Computed values

| formula | symmetry | system | method | remark | ionisation energy [eV] |
|---|---|---|---|---|---|
| Ag2GaBS4 | I-4 | (100) surface, 8.2 Å film | DFT-HSE06 | - | 6.4 |
| CdRb2O2 (001) surface | Pbcn, No. 60 | 12.6-Å-thick slab | PBEsol+D3 | - | 2.7 |
| Sn2VBaF8 (010) surface | P-1, No. 2 | 11.0-Å-thick slab | vdW-DF2 | - | 2.9 |
| CuAgF3 (100) surface | Pnma, No. 62 | 5.5-Å-thick slab | DFT-r2SCAN | doubtful | 6.4 |
| Sn4GeS5Se5 | Cm, No. 8 | freestanding sheet, 1L | r2SCAN+rVV10 | doubtful | 6.6 |
| ZrCu2S3 | P2_1/m, No. 11 | freestanding sheet, 3L | BEEF-vdW | - | 5.7 |
| In2PSb (100) surface | C2, No. 5 | 4.4-Å-thick slab | DFT-HSE06 | - | 5.5 |
| Ag3PSe4 (100) surface | Pmn2_1, No. 31 | 15.7-Å-thick slab | DFT-HSE06 | - | 5.9 |
| SnTiZrS6 | - | freestanding sheet | DFT (LDA) | doubtful | 6.6 |
| AgLi2AsS4 (100) surface | I-42m, No. 121 | 13.9-Å-thick slab | sX-LDA | - | 6.6 |
| Sn3S5Se | - | sheet | DFT-PBEsol | doubtful | 6.5 |
| beryllium diphosphide (001) surface | P2_1/c, No. 14 | 10.3-Å-thick slab | DFT (LDA) | - | 5.4 |
| VY2AsO8 (100) surface | I-4m2, No. 119 | 7.1-Å-thick slab | DFT-PBEsol | - | 7.4 |
| SrSeO3 | P21/m | (001) surface, 18.7 Å film | DFT-r2SCAN | - | 5.8 |
| silver indium diselenide (11-20) surface | R-3m, No. 166 | 3.9-Å-thick slab | DFT-PBEsol | - | 5.9 |
| ZnCa2NAs (100) surface | P2_1/m, No. 11 | 12.7-Å-thick slab | SOGGA | - | 2.3 |